First-principles data

Q: What does harmonic transition-state theory on rev-vdW-DF2 give for the reaction Ru(C2H5)Cp(CO)2* → Ru(cyclo[CCHCHCHCH])(C2H5)(CO)2* + H* on Ru(0001) precovered with 7.5 CO per nm² (1.59 nm² cell) (remark: this method missed its lab check on clean surfaces' barriers; may be too fast, as any rise to the separated fragments isn't counted)?
A: The log10 of the forward rate constant in s⁻¹ at 200 °C is 8.3, the log10 of the forward rate constant in s⁻¹ at 300 °C is 9.1, the log10 of the forward rate constant in s⁻¹ at 400 °C is 9.6 and the log10 of the reactive sticking coefficient at 300 °C, neglecting site blocking by the layer is 0.0.

Task: estimate the harmonic transition-state theory on optB88-vdW//rev-vdW-DF2 result for the reaction Ru(acac)2(CO)* → Ru(acac)2* + CO* on Al/Ru-terminated RuAl(110) (acac: acetylacetonate) (remark: the same calculation in rev-vdW-DF2 missed its lab check on barriers; the barrier may be too low, as DFT didn't follow the whole path).
Answer: log10 of the forward rate constant in s⁻¹ at 200 °C 4.3, log10 of the forward rate constant in s⁻¹ at 300 °C 5.8, log10 of the forward rate constant in s⁻¹ at 400 °C 7.0 and log₁₀(k_−1/s⁻¹), reverse step, per site with θ = 1 for each reacting adsorbate, T = 300 °C 3.4

Q: What does harmonic transition-state theory on r2SCAN+rVV10//rev-vdW-DF2 give for the reaction NH3* → NH2* + H* on Mo(321) precovered with 9.0 CO per nm² (1.11 nm² cell) (remark: the same calculation in rev-vdW-DF2 missed its lab check on clean surfaces' barriers; the layer has a lower arrangement that the search missed; the search may have missed a lower arrangement of the layer)?
A: The log10 of the forward rate constant in s⁻¹ at 200 °C is 0.8, the log10 of the forward rate constant in s⁻¹ at 300 °C is 2.8 and the log10 of the forward rate constant in s⁻¹ at 400 °C is 4.2.

Q: What does harmonic transition-state theory on optB88-vdW//rev-vdW-DF2 give for the reaction Rh(EtCp)(chd)* → Rh(cyclo[C(CHCH3)CHCHCHCH])(chd)* + H* on Rh(211) (chd: 1,3-cyclohexadiene) (remark: the same calculation in rev-vdW-DF2 missed its lab check on barriers; an adsorbate's ring lies on the surface, and has nearly left its metal)?
A: The log10 of the forward rate constant in s⁻¹ at 200 °C is 5.8, the log10 of the forward rate constant in s⁻¹ at 300 °C is 7.1, the log10 of the forward rate constant in s⁻¹ at 400 °C is 8.0 and the log₁₀(k_−1/s⁻¹), reverse step, per site with θ = 1 for each reacting adsorbate, T = 300 °C is -5.1.

Task: estimate the harmonic transition-state theory on optB88-vdW//rev-vdW-DF2 result for the reaction IrCp(CO)2* + O* → IrCp(CO)* + CO2* on Ir(211) precovered with 7.7 O per nm² (lateral cell area: 1.82 nm²) (remark: the same calculation in rev-vdW-DF2 missed its lab check on clean surfaces' barriers; an adsorbed state may be short-lived; the barrier may be too low, as DFT didn't follow the whole path; DFT didn't follow the whole path; may be too fast, as any rise to the separated fragments isn't counted).
Answer: log10 of the site-normalized forward rate constant in s⁻¹ at unit coverages, 200 °C -6.5, log10 of the site-normalized forward rate constant in s⁻¹ at unit coverages, 300 °C -3.1 and log10 of the site-normalized forward rate constant in s⁻¹ at unit coverages, 400 °C -0.8

Q: What does harmonic transition-state theory on r2SCAN+rVV10//rev-vdW-DF2 give for C–F bond cleavage in chemisorbed CF, leaving C and F adatoms on Pt(111) (remark: the same calculation in rev-vdW-DF2 missed its lab check on barriers)?
A: The log10 of the forward rate constant in s⁻¹ at 200 °C is -5.5, the log10 of the forward rate constant in s⁻¹ at 300 °C is -2.2, the log10 of the forward rate constant in s⁻¹ at 400 °C is 0.1 and the log₁₀(k_−1/s⁻¹), reverse step, per site with θ = 1 for each reacting adsorbate, T = 300 °C is 5.7.

Q: What does harmonic transition-state theory on r2SCAN+rVV10//rev-vdW-DF2 give for the reaction Ni(dmap)2* → Ni(CH3N(CH3)CH2C(CH3)O)(dmap)* + H* on Al/Ni-terminated NiAl(110) precovered with 1.2 dmap per nm² (1.64 nm² cell, dmap: 1-dimethylamino-2-propoxide) (remark: the same calculation in rev-vdW-DF2 missed its lab check on clean surfaces' barriers; the layer has a lower arrangement that the search missed; the search may have missed a lower arrangement of the layer; may be too fast, as any rise to the separated fragments isn't counted)?
A: The log10 of the forward rate constant in s⁻¹ at 200 °C is 1.4, the log10 of the forward rate constant in s⁻¹ at 300 °C is 3.6 and the log10 of the forward rate constant in s⁻¹ at 400 °C is 5.1.

Task: estimate the harmonic transition-state theory on RPBE//rev-vdW-DF2 result for the reaction Al(N(CH3)2)Cl2* → AlCl2* + N(CH3)2* on Al/Cu-terminated θ-CuAl2(101).
Answer: log10 of the forward rate constant in s⁻¹ at 200 °C 7.7, log10 of the forward rate constant in s⁻¹ at 300 °C 8.7, log10 of the forward rate constant in s⁻¹ at 400 °C 9.4, log₁₀(k_−1/s⁻¹), reverse step, per site with θ = 1 for each reacting adsorbate, T = 300 °C 11.2 and log10 of the reaction probability per gas-surface collision at 300 °C -1.3

Q: What does harmonic transition-state theory on optB88-vdW//rev-vdW-DF2 give for the dissociation of adsorbed SiH3N(CH3)2 to adsorbed N(CH3)2 and SiH3 on Si-terminated HfSi(210) (lattice constants b < c < a) (remark: the same calculation in rev-vdW-DF2 missed its lab check on barriers)?
A: The log10 of the forward rate constant in s⁻¹ at 200 °C is 6.7, the log10 of the forward rate constant in s⁻¹ at 300 °C is 7.8, the log10 of the forward rate constant in s⁻¹ at 400 °C is 8.5, the log₁₀(k_−1/s⁻¹), reverse step, per site with θ = 1 for each reacting adsorbate, T = 300 °C is 7.2 and the log10 of the reaction probability per gas-surface collision at 300 °C is 0.0.

Task: estimate the harmonic transition-state theory on rev-vdW-DF2 result for the reaction Ni(cyclo[CCHCHCHCH])(Cp)* → Ni(Cp)* + cyclo[CCHCHCHCH]* on Ni/Si-terminated NiSi(010) (axes b < a < c) (remark: this method missed its lab check on barriers; an adsorbate's ring lies on the surface, and has nearly left its metal; the surface itself rearranges; the barrier may be far too high, as the path may not begin at the reactant's lowest pose).
Answer: log10 of the forward rate constant in s⁻¹ at 200 °C 8.7, log10 of the forward rate constant in s⁻¹ at 300 °C 9.5 and log10 of the forward rate constant in s⁻¹ at 400 °C 10.1

Task: estimate the harmonic transition-state theory on r2SCAN+rVV10//rev-vdW-DF2 result for cyclo[CH2CH2CH2CH2CH2]* + * → cyclo[CH2CH2CH2CH2CH]* + H* on CoSi2(110) (Co/Si-terminated) (remark: the same calculation in rev-vdW-DF2 missed its lab check on barriers).
Answer: log10 of the forward rate constant in s⁻¹ at 200 °C 2.2, log10 of the forward rate constant in s⁻¹ at 300 °C 3.9, log10 of the forward rate constant in s⁻¹ at 400 °C 5.2, log₁₀(k_−1/s⁻¹), reverse step, per site with θ = 1 for each reacting adsorbate, T = 300 °C 4.3 and log10 of the reaction probability per gas-surface collision at 300 °C -6.9

Task: estimate the harmonic transition-state theory on optB88-vdW//rev-vdW-DF2 result for the reaction MoO2Br2* → MoO2Br* + Br* on Si-terminated tetragonal MoSi2(112) precovered with 7.3 H per nm² (1.24 nm² cell) (remark: the same calculation in rev-vdW-DF2 missed its lab check on clean surfaces' barriers; the surface itself rearranges; the layer rearranges into a higher form than its reference, and a lower one may exist; the saddle has no imaginary mode on a rigid slab; may be too fast, as any rise to the separated fragments isn't counted).
Answer: log10 of the forward rate constant in s⁻¹ at 200 °C 3.8, log10 of the forward rate constant in s⁻¹ at 300 °C 5.3 and log10 of the forward rate constant in s⁻¹ at 400 °C 6.4

Task: estimate the harmonic transition-state theory on RPBE//rev-vdW-DF2 result for the reaction Sc(Me-amd)Cp2* → ScCp2* + Me-amd* on Sc/Si-terminated ScSi(010) (axes c < a < b) (Me-amd: N,N'-dimethylacetamidinate) (remark: an adsorbate's ring lies on the surface, and has nearly left its metal).
Answer: log10 of the forward rate constant in s⁻¹ at 200 °C 8.1, log10 of the forward rate constant in s⁻¹ at 300 °C 9.1 and log10 of the forward rate constant in s⁻¹ at 400 °C 9.8